## ScHfN2 in R-3m
r2SCAN results
phonon-limited resistivity at 300 K: 10.9 μΩ cm

## Ta2V2Si4SbP3 in I4mm
BEEF-vdW results
formation energy: -0.38 eV/atom

## PbHg4Se5 in Imm2
r2SCAN results
hole mass (harmonic mean over directions): 1.793 m_e

## IrB in P63/mmc
r2SCAN+SOC results
volume: 10.4 Å³/atom